DFT results

We ran r²SCAN on the (20-1) surface of RbTiTe2 (C2/m) and found that its surface energy per unit area is 0.07 J/m².
We ran r²SCAN on Y5C (P63/mmc) and found that its calculated band gap is 0.00 eV.
When TiNb2O6(12-31) surface (P321) is calculated with r²SCAN, the surface energy per unit area is 1.15 J/m².
When Mg3O2(TeO3) (P-1) (no spin) is calculated with r2SCAN+U+rVV10, the D_calc is 4.48 g cm⁻³.
When Pt2In2Te5 (P2/m) is calculated with r2SCAN+rVV10, the D_calc is 7.19 g cm⁻³, the E_hull (compound itself excluded from the hull) is 110 meV atom⁻¹, the atomization energy per atom is 3.68 eV atom⁻¹ and the total DOS at the Fermi energy is 0.14 per eV per atom.
We ran r²SCAN on NaBeNi4Al6O18 (P21/m) and found that its E_form is -2.27 eV atom⁻¹.
When Mn2Fe6H (Fm-3m) is calculated with r²SCAN, the modulus of rigidity is 92 GPa and the elastic modulus (E) is 231 GPa.
We ran r²SCAN on CaCoCrVSe6 (P1) and found that its D_calc is 5.30 g cm⁻³, its E_hull (compound itself excluded from the hull) is 74 meV atom⁻¹, its atomization energy per atom is 3.97 eV atom⁻¹ and its total DOS at the Fermi energy is 0.11 per eV per atom.